Calculated properties

r²SCAN run on Mo2VTiN4(11-20) surface (P-6m2), 7.0-Å-thick slab finished: mean NN distance = 2.013 angstrom, film thickness (nucleus to nucleus) = 5.632 angstrom, shortest interatomic distance d_min = 1.885 angstrom
r²SCAN run on Ga3Ni2Ca2(100) surface (C2/m), 13.4-Å-thick slab finished: mean NN distance = 2.524 angstrom, film thickness (nucleus to nucleus) = 11.72 angstrom, shortest interatomic distance d_min = 2.388 angstrom
r²SCAN run on CoTa2Si2(100) surface (C2/m), 16.8-Å-thick slab finished: mean NN distance = 2.386 angstrom, film thickness (nucleus to nucleus) = 16.27 angstrom, shortest interatomic distance d_min = 2.165 angstrom
r²SCAN run on Y3Pt2AuZn3 (P-62m), (10-10) surface, 6.3 Å film finished: mean NN distance = 2.706 angstrom, film thickness (nucleus to nucleus) = 4.830 angstrom, shortest interatomic distance d_min = 2.634 angstrom
HSE06 run on trirutile Bi2MgO6(001) surface, 9.8-Å-thick slab finished: mean NN distance = 2.025 angstrom, film thickness (nucleus to nucleus) = 8.554 angstrom, shortest interatomic distance d_min = 1.947 angstrom
r²SCAN run on TiRhSi (Pnma), (100) surface, 12.4 Å film finished: mean NN distance = 2.443 angstrom, film thickness (nucleus to nucleus) = 11.38 angstrom, shortest interatomic distance d_min = 2.287 angstrom
r²SCAN run on TaY4N5(110) surface (I4), 21.1-Å-thick slab finished: mean NN distance = 2.219 angstrom, film thickness (nucleus to nucleus) = 20.01 angstrom, shortest interatomic distance d_min = 1.985 angstrom
HSE06 run on orthorhombic strontium stannate(001) surface (Pnma), 5.7-Å-thick slab finished: mean NN distance = 2.072 angstrom, film thickness (nucleus to nucleus) = 4.801 angstrom, shortest interatomic distance d_min = 1.934 angstrom
r²SCAN run on ZnAgYLa(110) surface (P4mm), 10.2-Å-thick slab finished: mean NN distance = 3.025 angstrom, film thickness (nucleus to nucleus) = 7.845 angstrom, shortest interatomic distance d_min = 2.949 angstrom
r²SCAN run on ordered Zr0.5Ti0.5NbN2(11-20) surface (P3m1), 4.5-Å-thick slab finished: mean NN distance = 2.012 angstrom, film thickness (nucleus to nucleus) = 3.044 angstrom, shortest interatomic distance d_min = 1.890 angstrom
r²SCAN run on Zr2Nb2C3 (C2/m), (001) surface, 16.0 Å film finished: mean NN distance = 2.179 angstrom, film thickness (nucleus to nucleus) = 14.33 angstrom, shortest interatomic distance d_min = 2.028 angstrom
HSE06 run on rutile tin dioxide(101) surface (P42/mnm), 5.3-Å-thick slab finished: mean NN distance = 1.989 angstrom, film thickness (nucleus to nucleus) = 4.292 angstrom, shortest interatomic distance d_min = 1.958 angstrom
r²SCAN run on Ga3Pt2Sc3(10-10) surface (P-62m), 12.2-Å-thick slab finished: mean NN distance = 2.700 angstrom, film thickness (nucleus to nucleus) = 10.46 angstrom, shortest interatomic distance d_min = 2.665 angstrom
r²SCAN run on MoTi3Si4(010) surface (Cmc21), 9.9-Å-thick slab finished: mean NN distance = 2.443 angstrom, film thickness (nucleus to nucleus) = 9.065 angstrom, shortest interatomic distance d_min = 2.344 angstrom
PBEsol run on perovskite RhSmO3(001) surface, 8.0-Å-thick slab finished: mean NN distance = 2.056 angstrom, film thickness (nucleus to nucleus) = 6.985 angstrom, shortest interatomic distance d_min = 1.970 angstrom
r²SCAN run on Sn3PdBa(100) surface (I4mm), 7.3-Å-thick slab finished: mean NN distance = 2.867 angstrom, film thickness (nucleus to nucleus) = 5.119 angstrom, shortest interatomic distance d_min = 2.590 angstrom
r²SCAN run on In4GaAs5 (I-4), (100) surface, 19.0 Å film finished: mean NN distance = 2.581 angstrom, film thickness (nucleus to nucleus) = 17.69 angstrom, shortest interatomic distance d_min = 2.461 angstrom
PBEsol run on Hf5MnSb2 (I4/mcm), (101) surface, 12.2 Å film finished: mean NN distance = 2.688 angstrom, film thickness (nucleus to nucleus) = 10.97 angstrom, shortest interatomic distance d_min = 2.455 angstrom
HSE06 run on ordered In0.6Al0.4P0.4As0.6(100) surface (Imm2), 8.2-Å-thick slab finished: mean NN distance = 2.483 angstrom, film thickness (nucleus to nucleus) = 7.050 angstrom, shortest interatomic distance d_min = 2.332 angstrom
r²SCAN run on UB2C (Pmma), (001) surface, 8.1 Å film finished: mean NN distance = 1.731 angstrom, film thickness (nucleus to nucleus) = 6.698 angstrom, shortest interatomic distance d_min = 1.473 angstrom
r²SCAN run on Al3MoTi2(100) surface (Cmmm), 4.1-Å-thick slab finished: mean NN distance = 2.618 angstrom, film thickness (nucleus to nucleus) = 2.281 angstrom, shortest interatomic distance d_min = 2.551 angstrom
r²SCAN run on AgAuPdY(100) surface (I-4m2), 4.2-Å-thick slab finished: mean NN distance = 2.813 angstrom, film thickness (nucleus to nucleus) = 2.629 angstrom, shortest interatomic distance d_min = 2.788 angstrom
PBEsol run on RhNaRb2Br6, (10-10)-oriented film, ~13 Å thick, indexed on the ordered crystal's axes, outermost Rb replaced by Tl finished: mean NN distance = 2.683 angstrom, height difference Δz between the highest and lowest atoms = 10.43 angstrom, separation between a replacement atom and the closest atom in the rest of the thin film = 3.164 angstrom
HSE06 run on Ag2SiSe3(010) surface (Cmc21), 10.8-Å-thick slab finished: mean NN distance = 2.361 angstrom, film thickness (nucleus to nucleus) = 9.168 angstrom, shortest interatomic distance d_min = 2.164 angstrom